First-principles data

Compound; Symmetry; System; Theory; Remark; Surface energy per unit area [J/m2]
Zr2MoGe6(001); C222; 6.9 Å thick; hybrid DFT (HSE06); doubtful: it includes the strain energy of another functional's geometry; 1.63
In2PAs(110); P4/mmm; 13.9 Å thick; PET-OMAD-S (machine-learned potential); -; 0.38
TiTaSn(001); I4/mmm; 21.9 Å thick; DFT (r2SCAN); -; 0.91
Mg3RhPt2(10-10); P-3m1; 7.6 Å thick; DFT (r2SCAN); -; 1.87
BaLa2O2; I4/mmm; (101) surface, 12.2 Å film; vdW-DF3-opt1; doubtful: it includes the strain energy of another functional's geometry; 0.61
Bi2InO4F(010); C2/m; 3.4 Å thick; r²SCAN+D3(BJ); -; 0.74
Zn4SSe2Te(11-20); R3m; 8.0 Å thick; rev-vdW-DF2; doubtful: it includes the strain energy of another functional's geometry; 0.39
Sc3AgIn2(10-10); P-3m1; 4.3 Å thick; DFT (r2SCAN); -; 1.26
MnNiCu2(100); I4/mmm; 3.5 Å thick; MACE-MPA-0 (machine-learned potential); -; 1.62
AuInBi(11-20); P6_3mc; 6.7 Å thick; rMS-RPBEl; doubtful: it includes the strain energy of another functional's geometry; 0.43
YInV2O8(100); I-4m2; 10.5 Å thick; DFT (r2SCAN); -; 0.60
Ir2Co(001); C2/m; 12.0 Å thick; DFT (LDA); doubtful: it includes the strain energy of another functional's geometry; 3.73
Y2Co2Zn(100); Immm; 6.1 Å thick; DFT (r2SCAN); -; 1.53
SrPdAs; P63/mmc; (11-20) surface, 4.2 Å film; DFT (PBEsol); -; 1.04
MgSc3Zn; Cmcm; (110) surface, 9.1 Å film; PET-OMat-S (machine-learned potential); -; 1.12
alpha-CuAlBr4; P-42c; (101) surface, 10.0 Å film; PET-OMAD-S (machine-learned potential); -; 0.07
MgTiN2(11-20); R-3m; 7.5 Å thick; DFT (LDA); doubtful: it includes the strain energy of another functional's geometry; 2.86
YMoN3(110); P2_1/m; 11.9 Å thick; DFT (PBEsol); -; 0.94
Pt4In(100); I4/m; 9.4 Å thick; DFT (PBEsol); -; 1.80
TiZnGa(11-20); P-6m2; 8.4 Å thick; PET-OMat-S (machine-learned potential); -; 1.29
Co5Al; P-62m; (10-10) surface, 3.7 Å film; hybrid DFT (HSE06); doubtful: it includes the strain energy of another functional's geometry; 1.76
Pd8Au(100); I4/mmm; 4.1 Å thick; WC; doubtful: it includes the strain energy of another functional's geometry; 2.02
Hf2GaN(11-20); R-3m; 4.8 Å thick; hybrid DFT (HSE06); doubtful: it includes the strain energy of another functional's geometry; 1.99
Fe6SiGe2(10-10); P-62m; 11.2 Å thick; hybrid DFT (HSE06); doubtful: it includes the strain energy of another functional's geometry; 1.23